DFT results

When a two-dimensional structure of PtSeS is calculated with PBEsol, the computed band gap is 1.4 eV.

Experiment gives Ag2SO4 (Fddd) a formation enthalpy of -715 kJ/mol (orthorhombic, 298 K). We ran SCAN on orthorhombic Ag2SO4 (remark: doubtful: it includes the strain energy of another functional's geometry) and found that its formation energy is -1.0 eV/atom.

We ran PBE+D3(BJ) on a neutral Cu vacancy defect (Vac_Cu) in vulcanite (CuTe) (32 atoms per supercell) and found that its mean outward shift of the defect site's first shell of neighbours is -0.088 Å and its largest shift of a host atom is 0.165 Å.

When the (11-20) surface of KSn2AsBr2 (P-6m2) (8.3 Å film) is calculated with r2SCAN, the electron affinity is 3.5 eV.

When a two-dimensional structure of 3R-MoSe2 (3-layer) is calculated with HSE06@PBE (remark: doubtful), the electron affinity is 3.7 eV.

We ran PBE on cubic RbCs3H4 (Pm-3m, no. 221) and found that its mean electronic relative permittivity is 3.090, its long-wavelength refractive index (mean over directions) is 1.758 and its birefringence (extraordinary less ordinary index) is 0.000.

We ran PBEsol on orthorhombic TaCu3Se2S2 (Cmm2, no. 35) and found that its density is 5.870 g/cm³, its mean distance to the nearest neighbour is 2.343 Å, its lattice constant a is 7.675 Å, its lattice constant b is 7.937 Å, its lattice constant c is 5.514 Å and its mean distance from S to its 4 nearest neighbours is 2.313 Å.

When CsCl-type YMg(110) surface (slab thickness = 10.8 Å) is calculated with SevenNet-0 (machine-learned potential), the surface energy is 0.6 J/m2.

We ran PBE on YFeNiSi2 (I-4m2) and found that its density of states within about 0.2 eV of the Fermi level is 0.590 states/eV per atom.

We ran PBEsol on a Ba atom occupying a K lattice site (Ba_K) in double perovskite AgKCs2F6 (substitution level 1/4) (remark: doubtful) and found that its substitution energy is -4.5 eV.

We ran r2SCAN on orthorhombic PtHfSi2(010) surface (Pmn21, no. 31) (slab thickness = 22.8 Å) and found that its work function is 3.8 eV.

We ran PBE on Ba2Ca2Li3MgZn4 (Pm) and found that its formation energy is -0.1 eV/atom.